| Formula | Functional | Remark | Common logarithm of the doping limit per cubic centimetre |
|---|---|---|---|
| ZnTe grown at 700 °C (anion share 0.3) with Li at a doping level of 10^15.8 cm⁻³ | VASP (PBEsol) | in holes, at the solubility limit | 19.35 |